Simulation summary

* MnFeB2 in Pmc21: r2SCAN shear modulus of elasticity 176 GPa, Young modulus 404 GPa